the gas-phase ligand exchange AlH(CH3)2 + AlH3 → AlH2(CH3) + AlH2(CH3) was studied in ωB97X-D3(BJ), where its Al-H distance in the product (new bond) equals 1.59 Å, its Al–H Mayer bond order in the product (new bond) equals 0.95, its Al-C distance in the product (new bond) equals 1.95 Å, its Al–C Mayer bond order in the product (new bond) equals 1.07 and its Al Hirshfeld charge (product) equals 0.52 e.